As on Si's site next to interstitial H in alpha-quartz SiO2 [P3221] (net spin 1 μB at charge +1 and 0 μB at charge 0, in a metastable form at charge +1) was studied in HSE (remark: it has rearranged away from the named sites; one charge is never the lowest (negative U); such energies were too low in their lab check), where its vertical emission energy if radiative (electron capture at charge +1) equals 4.81 eV, its vertical photoionization energy (electron release from charge 0) equals 7.68 eV, its vertical emission energy if radiative (hole capture at charge 0) equals 0.15 eV and its vertical photoionization energy (hole release from charge +1) equals 3.02 eV. The Li_Ga defect in GaN (total magnetic moment 3 μB for q = +1 and 2 μB for q = 0) was studied in HISS (remark: the same atoms are lower as another defect; the spin is unsure; such values missed their lab check), where its vertical emission energy if radiative (electron capture at charge +1) equals 2.81 eV and its vertical photoionization energy (hole release from charge +1) equals 1.24 eV. The P_O defect in monoclinic HfO₂ [P2₁/c] (O site surrounded by 3 Hf atoms averaging 2.08 Å away, m_tot(q = +5) = 0 μB, m_tot(q = +4) = 1 μB, q = +4 not in its ground-state configuration) was studied in HSE (remark: it has rearranged away from the named sites; one charge is never the lowest (negative U); the host also self-traps holes; such energies were too low in their lab check), where its vertical emission energy if radiative (hole capture at charge +4) equals 0.56 eV and its vertical photoionization energy (hole release from charge +5) equals 4.39 eV. Within DD-r²SCAN, the S_O defect in m-ZrO₂ (O site, CN = 3 (Zr), d_avg = 2.09 Å, M = 0 μB (q = +2), 1 μB (q = +1)) (remark: it has rearranged away from the named sites; a lower electronic state was found; one charge is never the lowest (negative U); the host also self-traps holes; such values missed their lab check) is found to have a vertical emission energy if radiative (hole capture at charge +1) of 0.50 eV and a vertical photoionization energy (hole release from charge +2) of 5.11 eV. Within HISS, a vacancy of Ge next to interstitial F in diamond-cubic Ge [Fd-3m] (net spin 1 μB at charge 0 and 2 μB at charge -1) (remark: the spin is unsure; such values missed their lab check) is found to have a vertical emission energy if radiative (electron capture at charge 0) of 0.48 eV, a vertical photoionization energy (electron release from charge -1) of 0.74 eV, a vertical emission energy if radiative (hole capture at charge -1) of 0.32 eV and a vertical photoionization energy (hole release from charge 0) of 0.58 eV. Within DD-r²SCAN, the Se_N defect in β-Si₃N₄ (N site, CN = 3 (Si), d_avg = 1.73 Å, M = 1 μB (q = 0), 0 μB (q = -1)) (remark: one charge is never the lowest (negative U); such values missed their lab check) is found to have a vertical emission energy if radiative (electron capture at charge 0) of 1.20 eV, a vertical photoionization energy (electron release from charge -1) of 3.94 eV, a vertical emission energy if radiative (hole capture at charge -1) of 3.01 eV and a vertical photoionization energy (hole release from charge 0) of 5.75 eV. Within r²SCAN, interstitial Ti in 4H-SiC [P63mc] (net spin 3 μB at charge +1 and 2 μB at charge 0) (remark: the spin is unsure; such energies were too low in their lab check) is found to have a vertical emission energy if radiative (electron capture at charge +1) of 0.08 eV, a vertical photoionization energy (electron release from charge 0) of 0.55 eV, a vertical emission energy if radiative (hole capture at charge 0) of 2.06 eV and a vertical photoionization energy (hole release from charge +1) of 2.53 eV. The Li_Zn–Vac_In center in ZnGaInO₄ [P2/m] (ordered cation arrangement, at the In site with 6 O nearest neighbours, mean distance 2.19 Å, net magnetization 2 μB in charge state -2 and 1 μB in charge state -3) was studied in DD-r²SCAN (remark: one charge is never the lowest (negative U); the pair isn't bound at some charges; such values missed their lab check), where its vertical emission energy if radiative (electron capture at charge -2) equals 0.65 eV, its vertical photoionization energy (electron release from charge -3) equals 3.13 eV, its vertical emission energy if radiative (hole capture at charge -3) equals 0.96 eV and its vertical photoionization energy (hole release from charge -2) equals 3.43 eV. The Ge_N defect in AlN (total magnetic moment 3 μB for q = +2 and 2 μB for q = +1) was studied in r²SCAN (remark: such energies were too low in their lab check), where its vertical emission energy if radiative (electron capture at charge +2) equals 2.95 eV, its vertical photoionization energy (electron release from charge +1) equals 4.37 eV, its vertical emission energy if radiative (hole capture at charge +1) equals 0.53 eV and its vertical photoionization energy (hole release from charge +2) equals 1.95 eV. The Irᵢ defect in Si (total magnetic moment 1 μB for q = 0 and 0 μB for q = -1) was studied in HISS (remark: such values missed their lab check), where its vertical emission energy if radiative (electron capture at charge 0) equals 0.31 eV, its vertical photoionization energy (electron release from charge -1) equals 0.75 eV, its vertical emission energy if radiative (hole capture at charge -1) equals 0.68 eV and its vertical photoionization energy (hole release from charge 0) equals 1.11 eV. The Te_O defect in monoclinic Ga₂O₃ (O site, CN = 3 (Ga), d_avg = 1.91 Å, M = 1 μB (q = +3), 0 μB (q = +2)) was studied in HSE (remark: one charge is never the lowest (negative U); the host also self-traps holes; such energies were too low in their lab check), where its vertical emission energy if radiative (hole capture at charge +2) equals 0.45 eV and its vertical photoionization energy (hole release from charge +3) equals 2.65 eV. The P_O defect in MgO (total magnetic moment 1 μB for q = +4 and 0 μB for q = +3) was studied in HSE (remark: it has rearranged away from the named sites; one charge is never the lowest (negative U); an unsure charge correction; such energies were too low in their lab check), where its vertical emission energy if radiative (electron capture at charge +4) equals 4.00 eV, its vertical photoionization energy (electron release from charge +3) equals 6.52 eV and its vertical photoionization energy (hole release from charge +4) equals 2.54 eV. Within r²SCAN, Ag on Zn's site in wurtzite ZnO [P63mc] (net spin 1 μB at charge 0 and 0 μB at charge -1) (remark: such energies were too low in their lab check) is found to have a vertical emission energy if radiative (electron capture at charge 0) of 0.19 eV and a vertical photoionization energy (hole release from charge 0) of 1.07 eV. Within DD-r²SCAN, the Sb_Al defect in alpha-Al₂O₃ [R-3c] (total magnetic moment 0 μB for q = 0 and 1 μB for q = -1) (remark: such values missed their lab check) is found to have a vertical emission energy if radiative (electron capture at charge 0) of 0.07 eV, a vertical photoionization energy (electron release from charge -1) of 4.20 eV, a vertical emission energy if radiative (hole capture at charge -1) of 5.95 eV and a vertical photoionization energy (hole release from charge 0) of 10.08 eV. Within HISS, the Wᵢ defect in zinc-blende SiGe (ordered alloy, total magnetic moment 1 μB for q = +1 and 0 μB for q = 0) (remark: such values missed their lab check) is found to have a vertical emission energy if radiative (electron capture at charge +1) of 0.75 eV, a vertical photoionization energy (electron release from charge 0) of 0.96 eV, a vertical emission energy if radiative (hole capture at charge 0) of 0.39 eV and a vertical photoionization energy (hole release from charge +1) of 0.60 eV.